Simulation summary

1. hydroxylated monoclinic HfO2(-111), with 2.3 terminal OH and 2.3 bridging OH per nm², surface Hf atom (bonded to 6 O, and to O of the adsorbate; 1.8 Å below the adsorbate-free surface's top heavy atom) beside the adsorbed product of the step (O)2Hf(C5H5)(NMe2)* + H2O → (O)2Hf(C5H5)(OH)* + HNMe2 (earlier: HfCp(NMe2)3 binds at O-H and loses NMe2 as HNMe2, then the grafted group loses NMe2 as HNMe2 to another O-H), coverage 0.76 per nm²: PBEsol ΔSCF on r2SCAN+rVV10 geometries (remark: its lab check passed, but had no case like this; the product may have lower forms; less sure for a transition metal in a compound) ΔBE(Hf 4f7/2) vs. the substrate peak 0.08 eV
2. α-quartz SiO2(10-10) with 7.6 vicinal silanols per nm², Hf atom (in Cl3Hf; bonded to 3 Cl, and to 3 O of the surface) of the adsorbed product of the step O-H* + HfCl4 → O-HfCl3* + HCl, coverage 0.76 per nm²: PBEsol ΔSCF on r2SCAN+rVV10 geometries (remark: not checked against measurements; the product may have lower forms; less sure for a transition metal in a compound) XPS chemical shift of Hf 4f7/2 vs. Hf bonded to 4 Cl in HfCl4(g) -1.11 eV